Calculated properties

Task: estimate the PBEsol result for the (010) facet of Co2MoTi3Si3 in #38 (21.5-Å-thick slab).
Answer: surface energy σ 2.85 J m-2